1. AlYO₃ [R3̄c]: PBE calculated E_gap 5.14 eV
2. Hg₃S₂Te [C2], selenium dopant on a sulfur site, 1/8 substitution: PBE+D3(BJ) lattice parameter a 7.693 Å, length of lattice vector b 4.239 Å, unit-cell edge length c 9.723 Å, average nearest-neighbor distance at the 2-coordinate dopant site 2.548 Å, relative change in volume per atom 0.704 %
3. HfO2 [P42/nmc], (100) surface, 9.0 Å film: revPBE (remark: doubtful: it includes the strain energy of another functional's geometry) surface formation energy 1.25 J/m^2
4. InGa2N3 [Cmc21], (110) surface, 9.9 Å film: SCAN (remark: doubtful: it includes the strain energy of another functional's geometry) surface formation energy 1.84 J/m^2